First-principles data

According to r2SCAN+rVV10, diamond(100)-(2×1), with one H on each dimer atom, after replacing 11.9 H per nm² by Br (A = 1.01 nm² per surface cell) (remark: a rebuilt layer, which a real surface needn't reach) has an avg. Bader partial charge, added Br on 1 C of -0.03 e and a mean Br-C bond length for added Br bonded to 1 C of 1.933 Å.
According to r2SCAN+rVV10, 4H-SiC(0001) (top Si atoms each bonded to one H) after replacing 9.2 H/nm² with Cl (A = 0.98 nm² per surface cell) (remark: a rebuilt layer, which a real surface needn't reach; on the hexagonally stacked one of this polytype's two terraces) has an avg. Bader partial charge, added Cl on 1 Si of -0.77 e and a mean Cl-Si bond length for added Cl bonded to 1 Si of 2.039 Å.